Calculated properties

pristine Ru(0001), inhibitor layer of ethanethiol (bound by EtSH → C2H5S* + ½ H2), 1.57 nm² cell by optB88-vdW//r2SCAN+rVV10 (remark: r2SCAN+rVV10 missed its lab check on layers' densities and losses) => reaction energy per added molecule (from 0 to 0.6 per nm²) -2.42 eV, reaction energy per added molecule (from 0.6 to 1.3 per nm²) -2.30 eV, reaction energy per added molecule (from 1.3 to 1.9 per nm²) -2.24 eV, reaction energy per added molecule (from 1.9 to 2.5 per nm²) -2.17 eV, reaction energy per added molecule (from 2.5 to 3.8 per nm²) -2.11 eV, reaction energy per added molecule (from 3.8 to 4.4 per nm²) -2.11 eV
amorphous SiO2 with 4.1 OH per nm², inhibitor layer of CF3C2H4SH (bound by CF3C2H4SH + OH* → C3H4SF3* + H2O), 1.45 nm² cell by rev-vdW-DF2//r2SCAN+rVV10 (remark: r2SCAN+rVV10 missed its lab check on layers' densities and losses; one patch of a glass that a learned potential made; the slab has a lower form; this layer may not form) => reaction energy per added molecule (from 0 to 0.7 per nm²) 0.23 eV, reaction energy per added molecule (from 0.7 to 1.4 per nm²) 0.42 eV, reaction energy per added molecule (from 1.4 to 2.1 per nm²) 0.30 eV, reaction energy per added molecule (from 2.1 to 2.8 per nm²) 0.39 eV
bare Cu(111), ordered monolayer of the carboxylic acid C13H26O2 (R-COOH → RCOO* + ½ H2, R = dodecyl) by optB88-vdW on rev-vdW-DF2 geometries (remark: not checked against measurements; a small difference, which magnifies errors) => reaction energy per added molecule (on going from 3.64 to 4.55 per nm², negative if favourable) -2.4 eV, reaction energy per added molecule (on going from 4.55 to 5.21 per nm², negative if favourable) -2.0 eV
amorphous Al2O3 with 7.2 OH per nm², inhibitor layer of imidazole (bound by imidazole → imidazole*), 1.11 nm² cell by r2SCAN+rVV10 (remark: this method missed its lab check on layers' densities and losses; one patch of a glass that a learned potential made; the slab has a lower form) => reaction energy per added molecule (from 0 to 0.9 per nm²) -1.55 eV
pristine Mo(110), inhibitor layer of pyridine (bound by pyridine → C5H4N* + ½ H2), 1.54 nm² cell by rev-vdW-DF2//r2SCAN+rVV10 (remark: r2SCAN+rVV10 missed its lab check on layers' densities and losses) => reaction energy per added molecule (from 0 to 0.7 per nm²) -2.28 eV, reaction energy per added molecule (from 0.7 to 1.3 per nm²) -1.89 eV, reaction energy per added molecule (from 1.3 to 2 per nm²) -1.59 eV, reaction energy per added molecule (from 2 to 2.6 per nm²) -1.87 eV, reaction energy per added molecule (from 2.6 to 3.3 per nm²) -2.14 eV, reaction energy per added molecule (from 3.3 to 3.9 per nm²) -1.64 eV
bare TiN(100), ordered monolayer of the phosphonic acid C18H39O3P (R-PO(OH)2 → RPO3* + H2, R = octadecyl) by optB88-vdW on rev-vdW-DF2 geometries (remark: not checked against measurements; a small difference, which magnifies errors) => reaction energy per added molecule (on going from 3.20 to 3.74 per nm², negative if favourable) -3.2 eV
amorphous Si₃N₄, surface groups: 4.3 NH₂/nm² + 4.3 NH/nm², inhibitor layer of pinacolborane (bound by HBpin + H* → BC6H12O2* + H2), 1.16 nm² cell by r2SCAN+rVV10 (remark: this method missed its lab check on layers' densities and losses; one patch of a glass that a learned potential made; the slab has a lower form) => reaction energy per added molecule (from 0 to 0.9 per nm²) -1.25 eV, reaction energy per added molecule (from 0.9 to 1.7 per nm²) -1.24 eV, reaction energy per added molecule (from 1.7 to 2.6 per nm²) -0.72 eV
bare W(110), inhibitor layer of butylsilane (bound by SiH3(nBu) → SiC4H11* + ½ H2), 1.48 nm² cell by rev-vdW-DF2//r2SCAN+rVV10 (remark: r2SCAN+rVV10 missed its lab check on layers' densities and losses; a denser layer of further products may form) => reaction energy per added molecule (from 4 to 4.7 per nm²) -1.85 eV
non-crystalline HfO₂ with 6.7 surface OH groups per square nanometer, inhibitor layer of (tert-butyl)(dimethylamino)dimethylsilane (bound by SiMe2(tBu)(NMe2) + H* → SiC6H15* + C2H7N), 1.19 nm² cell by r2SCAN+rVV10 (remark: this method missed its lab check on layers' densities and losses; one patch of a glass that a learned potential made; this layer may not form) => reaction energy per added molecule (from 0 to 0.8 per nm²) -1.10 eV, reaction energy per added molecule (from 0.8 to 1.7 per nm²) -1.22 eV, reaction energy per added molecule (from 1.7 to 2.5 per nm²) 0.10 eV